Simulation summary

DFT (r2SCAN) predicts that Rh2NiPa in P4/mmm, no. 123 has an electrons per atom (filled shells, Rh 4d) of 8.2 and a band centre from the Fermi level (filled shells, Rh 4d) of -2.88 eV. DFT (r2SCAN) gives Ni2CaSi in R-3m, no. 166 an electrons per atom (filled shells, Ni 3d) of 9.0, a band centre from the Fermi level (filled shells, Ni 3d) of -2.03 eV, an electrons per atom (filled shells, Si 3p) of 3.5 and a band centre from the Fermi level (filled shells, Si 3p) of -3.60 eV. r2SCAN+rVV10 gives RuPr3I3 in P2_1/m, no. 11 an electrons per atom (filled shells, Pr 5d) of 2.1, a band centre from the Fermi level (filled shells, Pr 5d) of -2.50 eV, an electrons per atom (filled shells, Ru 4d) of 7.5, a band centre from the Fermi level (filled shells, Ru 4d) of -1.96 eV, an electrons per atom (filled shells, I 5p) of 5.3 and a band centre from the Fermi level (filled shells, I 5p) of -4.45 eV. DFT (r2SCAN) predicts that U3ThTl2O12 in R-3m, no. 166 has an electrons per atom (filled shells, O 2p) of 4.5 and a band centre from the valence band top (filled shells, O 2p) of -1.88 eV.